DFT results

r²SCAN predicts that thiogallate-type cadmium aluminum selenide has an E_form of -0.98 eV/atom.
PET-MAD corrected by r2SCAN, by classical dynamics gives KNa3GeNb2TeO12 (space group C2/m, no. 12) (temperature: 1200) an average linear CTE (300–1200 K, MD with a DFT-corrected MLIP) of 9.6 10⁻⁶/K.
r²SCAN gives Ti6IrSi (space group Pm-3, no. 200) a ρ of 6.74 g/cm³, a decomposition energy (negative if stable) of 46 meV per atom, a crystal binding energy relative to isolated atoms of 5.52 eV/atom and a N(EF) of 1.04 per eV per atom.
r²SCAN predicts that the O_i defect in Nb11WB12 (space group Pm, no. 6) has an excess volume of the cell with one added O atom over the pristine cell of 9.5 Å³.
rev-vdW-DF2 gives Pb8Bi9Te9 (space group C2/m, no. 12) a mean atomic volume of 34.8 Å³ per atom.
r²SCAN predicts that Pt2Ti3Mo2N4 (space group P-3m1) has a magnetization M of 0.00 μB/atom.
r²SCAN predicts that the (11-20) face of Cd7Te6S (space group R3m, no. 160) has a surface energy of 0.25 J/m2.
r2SCAN+rVV10 gives Y2HfS5 (space group Pnma, no. 62) a magnetization M of 0.00 μB/atom.
r2SCAN, with faces that a learned potential relaxed and DFT didn't predicts that AlB2-type niobium diboride has a nanoparticle formation energy ΔEf at a size of 5 nm, using slab models relaxed only with a machine-learned interatomic potential of -0.577 eV/atom.
HSE06 predicts that LaLuO3 (lanthanum lutetium oxide) (space group R-3, no. 148) has a computed minimum direct band gap of 4.41 eV, a computed electronic band gap Eg with SOC included of 4.39 eV, a ρ of 7.47 g/cm³ and a decomposition energy (negative if stable) of 53 meV per atom. Measurements on LaLuO3 (perovskite, Pnma) find an optical gap of 5.6 eV.
band alignment in G0W0 (on r2SCAN's bands) predicts that the (110) surface of Cs6ZrTeF8 (space group Fm-3m) (remark: about 1.5 eV more on a face of like energy; the crystal distorts in a learned potential) has an ionisation energy of the most stable surface (G₀W₀) of 3.34 eV and an E_vac − E_CBM (G_0W_0) of -0.96 eV.
r²SCAN predicts that Ti3IrO (space group Pnma) has a ρ of 8.66 g/cm³, a decomposition energy (negative if stable) of 3 meV per atom, a crystal binding energy relative to isolated atoms of 6.40 eV/atom and a N(EF) of 0.63 per eV per atom.